Calculated properties

At the r2SCAN+rVV10 on rev-vdW-DF2 geometries level, an ordered monolayer of the sulfonic acid C12H26O3S (R-SO3H → RSO3* + ½ H2, R = dodecyl) on clean Ni(111) (remark: this kind of calculation missed its lab check) shows a packing density with the lowest energy per molecule (out of 3.21, 3.85 and 4.81) of 3.21 molecules/nm².
At the r2SCAN+rVV10 on rev-vdW-DF2 geometries level, an ordered monolayer of the alcohol C4H10O (R-OH → RO* + ½ H2, R = butyl) on bare Cu(100) (remark: this kind of calculation missed its lab check) shows a packing density with the lowest energy per molecule (out of 3.94, 4.51 and 5.26) of 5.26 molecules/nm².
According to r2SCAN+rVV10 on rev-vdW-DF2 geometries, an ordered monolayer of the silanetriol C7H10O3Si (O-H* + R-Si(OH)3 → O-Si(OH)2R* + H2O, R = benzyl) on β-Si3N4(0001) surface with 6.0 OH/nm² and 6.0 NH/nm² (remark: this kind of calculation missed its lab check; the silanes aren't cross-linked) has a packing density with the lowest energy per molecule (out of 2 and 4) of 2.00 molecules/nm².
According to r2SCAN+rVV10 on rev-vdW-DF2 geometries, an ordered monolayer of the alkyne C12H5F17 (Si-H* + R-C≡CH → Si-CH=CHR*, R = 1H,1H,2H,2H-perfluorodecyl) on Si(110) with a full monolayer of atomic H in atop positions (remark: this kind of calculation missed its lab check) has a packing density with the lowest energy per molecule (out of 2.39 and 3.19) of 3.19 molecules/nm².